We ran r²SCAN on the (01-15) surface of MgScAlHfO6 (space group R3) and found that its surface energy is 1.67 J/m².

When the (100) surface of rock-salt ThN (space group Fm-3m) is calculated with LDA, the surface energy is 1.42 J/m².

We ran r²SCAN on the (213) surface of Pt2MnGa (space group I4/mmm) and found that its surface energy is 1.54 J/m².

We ran r²SCAN on the (11-1) surface of Fe7Al (space group C2/m) and found that its surface energy is 2.55 J/m².

When the Ni12Ga7GeAs4 (10-10) surface (space group P-6m2, hexagonal) (spin-restricted) is calculated with r²SCAN, the surface energy is 1.26 J/m².

When the (101) surface of IrGe (space group Pnma) is calculated with r²SCAN, the surface energy is 1.76 J/m².

When the MnRu2Ga2Ge (110) surface (space group P4mm, tetragonal) is calculated with r²SCAN, the surface energy is 1.18 J/m².

We ran r²SCAN on the Mo4Ni3Si5 (100) surface (space group Amm2, orthorhombic) (spin-restricted) and found that its surface energy is 1.64 J/m².

When the BiHfCl7 (110) surface (space group Pmc2_1, orthorhombic) is calculated with r²SCAN+rVV10, the surface energy is 0.10 J/m².

When the (160) surface of V2P (space group Amm2) is calculated with r²SCAN, the surface energy is 2.29 J/m².

When the LiMgH3 (11-20) surface (space group R3c, rhombohedral) is calculated with r²SCAN, the surface energy is 0.68 J/m².

We ran r²SCAN on the LaNiO3 (10-14) surface (space group R-3c, rhombohedral) and found that its surface energy is 1.29 J/m².

We ran r²SCAN on the Ru5PdGa6 (100) surface (space group Immm, orthorhombic) and found that its surface energy is 1.82 J/m².

We ran r²SCAN on the (102) surface of (ClF6)(BF4) (space group P4/n) and found that its surface energy is 0.16 J/m².

We ran r²SCAN on the Mg4V7Tc5O24 (01-12) surface (space group R3, rhombohedral) and found that its surface energy is 1.51 J/m².

When the Ti2NbSn (211) surface (space group P4_2/mmc, tetragonal) is calculated with r²SCAN, the surface energy is 1.74 J/m².